Computed values

crystal, symmetry, method, remark, elastic Debye temperature [K]
V5Al, Cmmm, HSE06, -, 494.5
CsKO8BrCl, R3m, r2SCAN, -, 191.0
La3MnInS7, P63, r2SCAN, not the ground state, 282.0
ScIn2Al2N5, Cm, PET-MAD-S 1.6+D3(BJ) (machine-learned potential), -, 540.7
Zr3TeSe2, R32, r2SCAN, -, 368.3
Hf2NbGa, P4/mmm, PBEsol, -, 255.8
CuCoS2, P21/m, PBEsol, -, 349.8
SrCuBi, P-6m2, PBEsol, -, 213.4
Zr4Ru, P-1, PBEsol, -, 310.4
In2GaSb3, Imm2, PBEsol, -, 210.5
Ni6MnFe5, Cm, SevenNet-0 (machine-learned potential), -, 362.1
PdNi3B2, Fmm2, PBEsol, -, 483.1
PbSnSTe, Cm, PBEsol, -, 196.4
Ti2NbFe, Cmmm, r2SCAN, -, 402.0
CoNiSnSb, Pmma, r2SCAN, -, 357.4
MgCd3HgO5, Cm, MACE-MPA-0 (machine-learned potential), -, 303.5